First-principles data

Al3Sc (Pm-3m), S on Al's site; RPBE (remark: not checked against measurements); E_f − E_f,min for S sites, Al-rich limit bounded by zero native defect formation energy 0.41 eV; E_f − E_f,min for S sites, Sc-rich limit bounded by zero native defect formation energy 0.00 eV; formation energy relative to the most stable S site, at the midpoint of the chemical potential range 0.00 eV
amorphous HfO2 with 6.7 OH per nm², reaction [C4H10O3P]H* + HfCp(NMe2)3 → [C4H10O3P]Hf(C5H5)(NMe2)2* + HNMe2 (HfCp(NMe2)3 = (cyclopentadienyl)tris(dimethylamido)hafnium) at a full inhibitor layer of butylphosphonic acid (bound by BuPO3H2 + OH* → PC4H10O3* + H2O; 3.3 per nm²), 1.19 nm² cell; r2SCAN+rVV10 (remark: not checked against measurements; one patch of a glass that a learned potential made); final-state energy with products adsorbed, relative to reactants at infinite separation -0.84 eV; reaction energy from the separated reactants to the separated products -0.75 eV
second intermediate that forms as the OH⁻ ion splits the Si–N bond of an aqueous Si(NHSiH₃)₃-NH₂ cluster used to model Si3N4, 3 further explicit waters, etchant at 1 mol/L, associative path; at this point: adduct; B3LYP-D4/C-PCM; interatomic distance r(Si-N) for the bond to the departing group 2.153 Å; Si–O distance to the incoming group 1.663 Å; angle between the newly formed bond and the leaving-group bond 87 deg
low-density amorphous InGaZnO₄ (4.75 g/cm³), O atom (bonded to 1 In, 1 Ga and 2 Zn; 3.79 Å from the defect) at an O vacancy holding two H (charge +2; as one H on metal and a hydroxyl; the missing O was bonded to 2 In, 1 Ga and 1 Zn; nearest metals Zn at 2.0 Å, Ga at 2.1 Å, In at 2.6 Å, In at 2.7 Å and Ga at 3.3 Å); HSE06 on r2SCAN geometries (remark: such values missed their lab check; a learned potential made the glass); ¹⁷O quadrupole coupling constant (C_Q) -2.70 MHz
orthorhombic IrSi (iridium monosilicide) (Pnma, #62), free-standing 0.42 nm diameter [001] nanowire, 6 atoms per repeat, as Ir3Si3; r2SCAN; bond deficit of the ideal cut normalised to the bulk bond count (r_cut = 2.89 Å) 58 %; share of atoms with fewer nearest neighbours than in the bulk (ideal cut) 100 %
elementary step CNH* + * → NH* + C* on Mo(321); optB88-vdW//rev-vdW-DF2 (remark: not checked against measurements); reaction energy at infinite separation of the adsorbed species -0.77 eV
polar orthorhombic (Pca21) ZrO2 with La on 3.12% of the cation sites, Ga on 3.12% of the cation sites and compensating vacancies on 1.56% of the O sites, stress-free, one quasi-random Zr30LaGaO63 cell, uniform polarization reversal with the polar and spacer layers swapping roles; r2SCAN+rVV10; transition-state cell volume normalized per cation site 34.24 Å^3; calculated VBM–CBM gap (at the transition state) 3.96 eV
gaseous Si(NC4H8)(OMe)3, NC4H8: pyrrolidino; PBE0-D3(BJ); Si-N bond length (central atom to ligand) 1.694 Å; shortest Si–O bond distance between the central atom and a ligand 1.627 Å; d_max(Si-O), center to ligand 1.637 Å; intrinsic atomic orbital charge on the central Si 1.74 e; net atomic charge of the central silicon atom by Bader partitioning 3.24 e
conversion of one adsorbed N₂H₄ to 2 adsorbed NH₂ species on the rhodium (111) surface precovered by NH at an areal density of 7.9 per nm², 1.01 nm² cell; rev-vdW-DF2 (remark: this method missed its lab check on clean surfaces' barriers; the barrier may be too high, as the path starts above the reactants' lowest state; the layer rearranges into a higher form than its reference, and a lower one may exist; any barrier to entering the layer is left out); energy of the activated complex relative to the reactant in the gas phase 0.25 eV
bare Cu(111), reaction C2H5S* + H2O → EtSH + OH* at a full inhibitor layer of ethanethiol (bound by EtSH → C2H5S* + ½ H2; 6.1 per nm²), 1.48 nm² cell, gas at 10 Pa; transition-state theory on optB88-vdW//r2SCAN+rVV10 (remark: r2SCAN+rVV10 missed its lab check on layers' densities and losses); Arrhenius activation energy for desorption of the gaseous product at 250 °C 0.82 eV; 250 °C desorption rate constant of the gaseous product, as log10(k/s⁻¹) 9.5
Zn-O cleavage step in wet etching of In, Ga, Zn or Sn oxide (e.g. IGZO or ITO) with aqueous HCl (cluster model Zn(OH)(H₂O)₂-OGa(OH)₂(H₂O)), 3 further explicit waters, etchant at 1 mol/L, its parts already together, a path on which the metal first binds the new group; PBE0-D3(BJ)/SMD//B3LYP-D4 (remark: this method missed its lab check; the metal has fewer neighbors than in many solids, so may react far more easily than its film; the metal may hold too few waters; ωB97M-V's barriers on metals are below measured ones; forms with a further bridge, which can be much lower, were left out); Gibbs free energy barrier at 25 °C (largest rise from the reactants or any preceding minimum) 31.8 kJ mol⁻¹; log10 of the Eyring rate constant per bond (s⁻¹) at 25 °C and 1 M preassociated etchant 7.2
amorphous In-Ga-Zn-O (In:Ga:Zn = 1:2:1), Zn atom (bonded to 4 O at 1.98 to 2.03 Å), defect-free, quenched sample 3; HSE06 on r2SCAN geometries (remark: such values missed their lab check; a learned potential made the glass); ⁶⁷Zn NMR quadrupolar coupling parameter C_Q 26.3 MHz